[r2SCAN meta-GGA] substitutional Ta on the Ir site at the Σ3 (112)[1-10] symmetric tilt grain boundary of CsCl-type IrAl, one solute per 0.88 nm² of GB, occupying the Ir site that is most compressed (remark: not checked against measurements): energy of the segregated solute minus that of the solute on a substitutional site in bulk IrAl = -0.16 eV